| formula | symmetry | system | functional | remark | result |
|---|---|---|---|---|---|
| gaseous Ir(CH3)Cl2 | - | - | ωB97X-D3(BJ) | - | μ 1.27 D |
| gas-phase reaction Si(OMe)3(OtBu) → Si(OH)(OMe)3 + Me2C=CH2 | - | - | CCSD(T)//PBE0-D3(BJ) | not checked against measurements | one-step enthalpy of the transition state relative to the reactants at 298 K 237.2 kJ mol⁻¹ |
| pseudomorphic Ir on bare TaC(100) | - | 2 monolayers | r2SCAN+rVV10 | - | WF 5.69 eV; shortest adlayer–C(substrate) interatomic distance, first adlayer 2.00 Å; Bader charge per atom in the first layer -0.08 e; magnitude of the Hirshfeld spin population N↑ − N↓ per atom in the top layer 0.00 μ_B; surface d-band center vs. E_F, top layer -1.94 eV |
| clean Si(001)-(2×1) surface, ε_xx = ε_yy = −3.0% | - | reaction In (adatom) + Si (top layer) → In (top layer) + Si (adatom) (an adatom's exchange into the top layer), surface cell area 2.22 nm² | RPBE//r2SCAN+rVV10 | not checked against measurements; its electronic state is in doubt | reaction energy for forming the product at the most favorable site found 0.95 eV |
| amorphous In-Ga-Zn oxide (In:Ga:Zn = 4:2:3) | - | O atom (bonded to 3 In; 3.96 Å from the defect) at interstitial H (charge -1; as H on metal; nearest metals In at 1.8 Å, In at 2.2 Å, Zn at 2.4 Å, In at 2.5 Å and In at 3.1 Å) | LAK on r2SCAN geometries | such values missed their lab check; a learned potential made the glass; usually not the lowest form at this charge | ¹⁷O QCC (C_Q) 4.67 MHz |
| β-silicon nitride | - | point defect Hg(Si), overall spin moment 1 μB when the defect charge is -1, 0 μB when it is -2 | HISS | - | generalised configuration coordinate offset ΔQ between the -1 and -2 charge states 1.47 amu^½ Å; maximum atomic displacement between charge states -1 and -2 0.09 Å |
| NH3-mediated Si–O bond scission in the SiO2 model cluster Si(OSiH3)(OH)2-OSiH3 in water | - | associative pathway, 3 additional explicit waters, etchant concentration 1 mol/L | LC-ωPBE-D3(BJ)/SMD//B3LYP-D4 | this method missed its lab check | relative Gibbs energy of intermediate 3 (adduct, 25 °C, separated reactants = 0) 99.0 kJ mol⁻¹; G(TS4) − G(separated reactants) for Si-O cleavage at 25 °C 109.4 kJ mol⁻¹; ΔG(separated reactants → product complex) at 25 °C 57.2 kJ mol⁻¹ |
| formation of Ta(HBr)N* from Ta(NH)Br* on the N-terminated (10-11) facet of ε-phase TaN | - | - | r2SCAN+rVV10//rev-vdW-DF2 | this method puts whole depositions too far uphill | energy change of the surface reaction, each species adsorbed on its own 2.52 eV |
| hydroxylated (-111) face of monoclinic-phase HfO2 bearing 2.3 terminal and 2.3 bridging OH groups per square nanometer | - | F atom (bonded to C; one of 2 alike) of intact adsorbed CHF3, adsorbed at an areal density of 0.76/nm² | PBEsol ΔSCF on r2SCAN+rVV10 geometries | its lab check passed, but had no case like this | F 1s core ionization energy (relative to the vacuum level of the surface with no adsorbate, calibrated using one experimental peak) 693.65 eV |
| HCl-mediated In–N bond scission in the InN model cluster In(OH)2(H2O)-NH2 in water | - | 3 additional explicit water molecules, 1 M preassociated etchant, incoming ligand binds to the metal first | ωB97M-V/C-PCM//B3LYP-D4 | this method missed its lab check; the change with temperature is unreliable; the metal has fewer neighbors than in many solids, so may react far more easily than its film; the metal may hold too few waters; ωB97M-V's barriers on metals are below measured ones | decadic logarithm of the Eyring–Polanyi rate per bond in s⁻¹ at 80 °C with the pre-formed etchant complex at 1 mol dm⁻³ 5.6 |
| the reaction CH3CH(CH3)CHC(CH3)CH3* → CH3C(CH3)CHC(CH3)CH3* + H* on Ru(0001) | - | - | rev-vdW-DF2 | - | length of the breaking C-H bond in the transition state 1.44 Å; magnitude of the imaginary vibrational wavenumber at the saddle point, slab kept rigid 678 cm^-1; Bader charge on the adsorbate in the transition state (net) -0.28 e; ZPE correction to E_a,fwd -0.13 eV |
| Cu (single atom) / free-standing pristine 1L 1H-MoTe2 | - | - | r2SCAN+rVV10 | not checked against measurements | barrier to cross the sheet from its most stable binding site 0.97 eV |
| an isolated pair of neutral Mn and Ge atoms | - | lowest electronic state found, relative to the separate atoms | scalar-relativistic LDA | not checked against measurements | interaction energy ΔE_int at 1.2 Å 36.48 eV; interaction energy ΔE_int at 1.3 Å 22.10 eV; interaction energy ΔE_int at 1.4 Å 12.76 eV; interaction energy ΔE_int at 1.5 Å 6.786 eV; interaction energy ΔE_int at 1.6 Å 2.877 eV; interaction energy ΔE_int at 1.8 Å -1.215 eV |
| silicon (Si) | - | Fe(i)–H(i), charge 0, spin 3/2, about Cs symmetry, nucleus: Si with 4 Si at 2.34 to 2.42 Å and 1 Fe at 2.49 Å, 2.49 Å from the atom with the most spin | HSE | - | N↑ − N↓ in the atom's Voronoi cell 0.020 electrons; s-orbital spin population in the atom's PAW sphere -0.002 electrons; spin-up minus spin-down p occupation in the atom's PAW sphere 0.004 electrons; d-projected spin magnetization within the atom's PAW sphere 0.003 electrons |
| [Zn(NH3)3(H2O)3]²⁺(aq) | - | distorted octahedral coordination, spin singlet | ωB97M-V/SMD//B3LYP-D4 with no outer waters | - | highest occupied orbital eigenvalue ε_H -10.969 eV; LUMO energy level (E_LUMO, potentially a diffuse state) 0.494 eV; implicit-solvent free energy of solvation -834.3 kJ mol⁻¹; dipole moment (origin at the center of mass) 4.15 D |
| theta-aluminium oxide | C2/m, No. 12 | point defect N(O), charge +2, spin 1/2, on the O site with 3 Al at a mean 1.83 Å, about C1 symmetry, nucleus: O with 4 Al at 1.81 to 2.10 Å, 3.01 Å from the atom with the most spin | r2SCAN on HSE06 geometries | - | e²qQ/h for ¹⁷O -1.08 MHz; N↑ − N↓ in the atom's Voronoi cell 0.013 electrons |
| amorphous InGaZnO4 | - | Ga atom (neighbours O at 1.85, 1.85, 1.87 and 1.87 Å; nearest metal Ga at 3.03 Å; 3.84 Å from the defect) at interstitial H (charge +1; as a hydroxyl; nearest metals Zn at 2.2 Å, Zn at 2.4 Å, In at 2.5 Å, Ga at 2.7 Å and Ga at 2.8 Å) | HSE06 ΔSCF on r2SCAN geometries | not checked against measurements; a learned potential made the glass; without the cell's charged background, about 0.2 eV higher per unit of positive charge | Ga 2p XPS binding energy shift vs. the mean over Ga atoms in the defect-free film 0.35 eV |
| reaction H2O* + O* → 2 OH* on Si-terminated tetragonal MoSi2(112) precovered with 14.5 O per nm² | - | 1.24 nm² surface supercell | RPBE//rev-vdW-DF2 | the surface itself rearranges; the layer has a lower arrangement that the search missed; the layer rearranges into a lower form than its reference; may include a further rebuilding of the surface | ΔE‡ from the separately adsorbed reactants 0.08 eV |
| amorphous indium zinc oxide (In:Zn = 2:1 in atomic ratio) with interstitial chlorine | - | at a site where it rests at charge -1 as a chloride ion, with Cl bonded to Zn at 2.41 Å, Zn at 2.56 Å, In at 2.70 Å, In at 2.72 Å, In at 2.97 Å, Fermi level at the conduction band minimum, against ½Cl2 | HSE | a learned potential made the glass; not checked against measurements; one site in one model | energy required to form the defect in charge state -1 -0.12 eV |
| initially bare Ni(100), after adsorbing 8.3 N per nm² | - | reaction NH3(g) → N(surface) + 3/2 H2(g), 0.96 nm² cell | r2SCAN+rVV10 | this method missed its lab check; its electronic state is in doubt | mean reaction energy between zero coverage and this coverage -0.03 eV |
| the reaction HBr* → Br* + H* on Mo(110) precovered with 6.2 Br per nm² | - | 1.12 nm² cell | harmonic transition-state theory on rev-vdW-DF2 | this method missed its lab check on clean surfaces' barriers; the saddle is mainly another motion than the bond's breaking | 200 °C forward rate constant, log10(k/s⁻¹) 12.9; 300 °C forward rate constant, log10(k/s⁻¹) 13.1; 400 °C forward rate constant, log10(k/s⁻¹) 13.1; log10 of the reverse rate constant in s⁻¹ at 300 °C, per site at unit coverages -5.5 |
| methylated amorphous SiO2 as a model for SiOCH, with 2.8 Si–CH3 nm⁻² and 1.4 OH nm⁻² | - | reaction O-H* + Ru(dmpd)2 → O-Ru(dmpd)* + Hdmpd (Ru(dmpd)2 = bis(2,4-dimethylpentadienyl)ruthenium), 1.45 nm² surface unit cell, gas-phase pressure of 10 Pa | transition-state theory on HSE06-D3(BJ)//r2SCAN+rVV10 | r2SCAN+rVV10 missed its lab check on sticking probabilities; one patch of a glass that a learned potential made; the saddle may be that of another motion; the slab may have a lower form | Arrhenius activation energy of the surface reaction starting from the adsorbed state at 250 °C 1.32 eV; base-10 logarithm of the unimolecular rate constant from the adsorbed state in s⁻¹ at 250 °C 0.8; log10 of the reverse rate constant in s⁻¹ at 250 °C 5.4; log10 of the reaction probability per surface collision at 250 °C -8.8 |
| arsenic(III) selenide (As2Se3) | C2/m, No. 12 | point defect H(Se), 4i Wyckoff site, 3 As neighbours, mean distance 2.64 Å | r2SCAN+rVV10 | - | Bader charge of the H atom in charge state +1 -0.24 e; Bader charge of the H atom in charge state -1 -0.25 e |
| a-InGaZnO (In:Ga:Zn = 5:1:3) | - | O atom (bonded to 3 In at 2.05 to 2.12 Å), sample 3, generated by quenching, no defect introduced | HSE06 on r2SCAN geometries | such values missed their lab check; a learned potential made the glass | ¹⁷O QCC (C_Q) 4.83 MHz |